Calculated properties

SrCuGaSi2 (I-4m2), neutral Ga vacancy, 25-atom cell by PBEsol => near-Fermi-level density of states (DOS, window half-width ≈ 0.4 eV) 0.266 states/eV per atom
NaCuTiF6 (P312) by PBEsol => bulk elastic modulus 68 GPa